First-principles data

r²SCAN gives an O atom (bonded to 1 In, 1 Ga and 2 Zn; 3.80 Å from the defect) at an O vacancy (charge 0; the missing O was bonded to 1 In, 1 Ga and 2 Zn; nearest metals Zn at 1.4 Å, Zn at 1.7 Å, In at 2.3 Å, Ga at 2.7 Å and Ga at 3.1 Å) in a-InGaZnO4 obtained at a quenching rate of 3 K ps⁻¹ (remark: not checked against measurements; a learned potential made the glass; includes a lasting rearrangement of the glass; with the core hole its sign may differ) an initial-state ΔBE(O 1s) vs. the O mean in the defect-free film of -0.01 eV and an initial-state contribution to the O 1s binding energy shift, referenced to the same atom with no defect present of 0.02 eV.